A Ga atom (bonded to 5 O; 3.52 Å from the defect) at an O vacancy (charge 0; the missing O was bonded to 1 In and 2 Ga; nearest metals Ga at 1.5 Å, In at 1.6 Å, Ga at 2.6 Å, Ga at 3.3 Å and In at 3.4 Å) in amorphous indium gallium oxide with an atomic In:Ga ratio of 1:1 was studied in r2SCAN (remark: not checked against measurements; a learned potential made the glass; with the core hole its sign may differ), where its Ga 1s binding energy shift without final-state effects, relative to the Ga average in the defect-free film equals -0.12 eV and its initial-state Ga 1s core-level shift (CLS) from the same atom's binding energy in the pristine structure equals -0.01 eV.